{"formula": "Sn16Zn15FeSb16As16", "sg": "No. 1", "case": "element: Fe", "xc": "r2SCAN+rVV10", "range of ⁵⁷Fe Mössbauer isomer shifts across sites [mm/s]": 0.00, "QS of ⁵⁷Fe [mm/s]": 1.99}